Calculated properties

r²SCAN, with HSE06's ε∞ run on Gd3YO6 [R-3] finished: static dielectric constant ε0 = 13.2
r2SCAN meta-GGA run on Ca7SnN6 [Ibam], (001) surface finished: E_surf = 1.06 J m⁻²